Crystal  System  Method  Remark  Enthalpy at 298 K relative to the separated reactants [kJ/mol]
pre-reactive complex of the gas-phase protonolysis reaction Ta(N(CH3)2)5 + H2O2 -> Ta(N(CH3)2)4(OOH) + HN(CH3)2  in the singlet electronic state  PW6B95-D3(BJ)//ωB97X-D3(BJ)  not checked against measurements  -35.5
entrance complex for the Ta(CH2)(CH3)2Cl2 + CH4 abstraction channel of the gas-phase Ta(CH3)3Cl2 + CH3 reaction  spin doublet  r2SCAN-D4//ωB97X-D3(BJ)  not checked against measurements  0.3
gas-phase adduct of Al(OH)Cl2 with H2O preceding protonolysis to Al(OH)2Cl and HCl  in the singlet electronic state  ωB97M-V//ωB97X-D3(BJ)  not checked against measurements  -106.2
the reactant complex of the gas-phase insertion MoO2Cl2 + GeH2 → MoO2(GeH2Cl)Cl  singlet  ωB97M-V//ωB97X-D3(BJ)  not checked against measurements  -80.2
the reactant complex of the gas-phase ligand exchange MoI4 + BCl3 → MoClI3 + BCl2I  triplet  ωB97M-V//ωB97X-D3(BJ)  not checked against measurements  -12.3
reactant complex of the gas-phase ligand exchange CoCp2 + Al(CH3)3 → Co(CH3)Cp + Al(CH3)2Cp  spin doublet  r2SCAN-D4//ωB97X-D3(BJ)  not checked against measurements  -43.8
reactant complex of the gas-phase ligand exchange PtH(CH3)2Cp + AlH3 → PtH2(CH3)Cp + AlH2(CH3)  in the singlet electronic state  PBE0-D3(BJ)//ωB97X-D3(BJ)  not checked against measurements  -59.4
the reactant complex of the gas-phase abstraction Pt(CH3)2(cod) + NH2 → Pt(CH2)(CH3)(cod) + NH3  doublet; cod: 1,5-cyclooctadiene  PBE0-D3(BJ)//ωB97X-D3(BJ)  not checked against measurements  -33.9
an intermediate of the gas-phase ligand exchange Hf(N(CH3)2)4 + SiH2Cl2 → Hf(N(CH3)2)3Cl + SiH2ClN(CH3)2  singlet, with both the old and the new bonds  ωB97M-V//ωB97X-D3(BJ)  not checked against measurements  -56.4
product complex of the gas-phase protolysis Ta(N(CH3)2)5 + CH3CH(CH3)OH → Ta(CH3CH(CH3)O)(N(CH3)2)4 + HN(CH3)2  in the singlet electronic state  ωB97M-V//ωB97X-D3(BJ)  not checked against measurements  -122.7
intermediate in the gas-phase ligand metathesis RhCl(CO)2 + BBr3 → RhBr(CO)2 + BBr2Cl  total spin 0, having both the existing and the new bonds  PBE0-D3(BJ)//ωB97X-D3(BJ)  not checked against measurements  -122.6
the reactant complex of the gas-phase protolysis TaBr5 + (CH3)3CNH2 → Ta((CH3)3CNH)Br4 + HBr  singlet  r2SCAN-D4//ωB97X-D3(BJ)  not checked against measurements  -110.1
prereaction complex for the ligand exchange Al(C2H5)(CH3)Cl(g) + Zn(C2H5)2(g) → Al(C2H5)2Cl(g) + Zn(C2H5)(CH3)(g)  in the singlet electronic state  PBE0-D3(BJ)//ωB97X-D3(BJ)  not checked against measurements  -74.4
reactant complex of the gas-phase ligand exchange Hf(N(CH3)2)4 + SiH2Cl2 → Hf(N(CH3)2)3Cl + SiH2ClN(CH3)2  in the singlet electronic state  r2SCAN-D4//ωB97X-D3(BJ)  not checked against measurements  -38.5
post-reaction complex of the ligand exchange Pt(CH3)2(CO)2 + AlH3 → PtH(CH3)(CO)2 + AlH2(CH3) in the gas phase  in the singlet electronic state  ωB97M-V//ωB97X-D3(BJ)  not checked against measurements  -91.9
the product complex of the gas-phase protolysis RuCp2 + PH3 → Ru(PH2)Cp + CpH  singlet  ωB97M-V//ωB97X-D3(BJ)  not checked against measurements  86.3